InGaZnO4 in the amorphous phase, In atom (bonded to 6 O; to 5 O without the defect; 3.71 Å from the defect) at an O vacancy (charge +2; the missing O was bonded to 2 Ga and 1 Zn; nearest metals Ga at 2.1 Å, Zn at 2.2 Å, Ga at 2.6 Å, Zn at 3.0 Å and In at 3.2 Å) | DFT-r2SCAN (remark: not checked against measurements; a learned potential made the glass; without the cell's charged background, about 0.2 eV higher per unit of positive charge; with the core hole its sign may differ) | initial-state In 1s binding-energy shift (relative to its element's mean in the defect-free film): 0.61 eV | initial-state In 1s binding-energy shift (relative to the same atom without the defect): 0.21 eV